Computed values

1. Ge (germanium), O interstitial, defect charge 0, lattice constants taken from experiment: r²SCAN (remark: such values missed their lab check; one k-point can split like atoms by about 0.3 eV) Ge 2p core-electron binding energy shift ΔCEBE referenced to defect-free bulk (initial-state model, mean of 2 atoms at a distance of 1.8 Å from the defect centre) -0.24 eV, Ge 2p core-electron binding energy shift ΔCEBE referenced to defect-free bulk (initial-state model, mean of 2 atoms at a distance of 2.9 Å from the defect centre) -0.19 eV, Ge 2p core-electron binding energy shift ΔCEBE referenced to defect-free bulk (initial-state model, mean of 2 atoms at a distance of 3.3 Å from the defect centre) -0.15 eV, Ge 2p core-electron binding energy shift ΔCEBE referenced to defect-free bulk (initial-state model, mean of 2 atoms at a distance of 3.5 Å from the defect centre) 0.04 eV, Ge 2p core-electron binding energy shift ΔCEBE referenced to defect-free bulk (initial-state model, mean of 2 atoms at a distance of 3.6 Å from the defect centre) -0.06 eV, Ge 2p core-electron binding energy shift ΔCEBE referenced to defect-free bulk (initial-state model, mean of 4 atoms at a distance of 3.9 Å from the defect centre) 0.04 eV
2. hexagonal germania, substitutional N on the O site, charge state -1: r²SCAN (remark: such values missed their lab check) Ge 2p core-electron binding energy shift ΔCEBE referenced to defect-free bulk (initial-state model, mean of 2 atoms at a distance of 1.8 Å from the defect centre) -1.47 eV, initial-state ΔBE(O 1s) vs. defect-free crystal (single atom at r = 2.8 Å from defect center) -0.99 eV, initial-state ΔE_B(O 1s), defective minus perfect crystal, for a single atom 2.9 Å from the defect centre (lower signed value of 2 site types there) -0.99 eV, O 1s BE(defective) − BE(pristine), initial state only, single atom, higher-valued of 2 kinds of site at 2.9 Å from the defect centre -0.65 eV, O 1s BE(defective) − BE(pristine), initial state only, 3-atom mean for the lower-valued of 2 kinds of site at 3.0 Å from the defect centre -1.00 eV, O 1s BE(defective) − BE(pristine), initial state only, single atom, higher-valued of 2 kinds of site at 3.0 Å from the defect centre -0.65 eV
3. zinc-blende SiGe (space group F-43m), C on Si's site, an ordered alloy, charge 0: r²SCAN (remark: such values missed their lab check; metastable, as the same atoms form a lower defect; one k-point can split like atoms by about 0.3 eV) Ge 2p core-electron binding energy shift ΔCEBE referenced to defect-free bulk (initial-state model, mean of 4 atoms at a distance of 2.1 Å from the defect centre) 0.47 eV, Si 2p core-electron binding energy shift ΔCEBE referenced to defect-free bulk (initial-state model, mean of 11 atoms at a distance of 3.8 Å from the defect centre) 0.01 eV, Ge 2p core-electron binding energy shift ΔCEBE referenced to defect-free bulk (initial-state model, mean of 4 atoms at a distance of 4.6 Å from the defect centre) -0.06 eV